Simulation summary

## amorphous InGaZnO₄ (a-InGaZnO₄), H on metal at an O vacancy holding two H (charge 0)
HSE06 on r2SCAN geometries results
remark: such values missed their lab check, which had only other elements; a learned potential made the glass; some sites aren't minima in HSE06; some sites include a lasting rearrangement of the glass
size of the quadrupole coupling C_Q of ²H (mean over the 6 sites where it's bonded to 1 In and 1 Zn): 0.060 MHz
size of the quadrupole coupling C_Q of ²H (mean over the 5 sites where it's bonded to 2 Zn): 0.062 MHz